Computed values

Within DFT (PBE), Se substituting for As in GaAl2PAs2 in I-4m2 (10% Se) is found to have an a-axis lattice constant of 4.003 Å, a lattice parameter c of 17.03 Å, a ⟨d<sub>NN</sub>⟩ (dopant site, 4-fold coordination) of 2.573 Å and a change in average atomic volume of 0.352 %.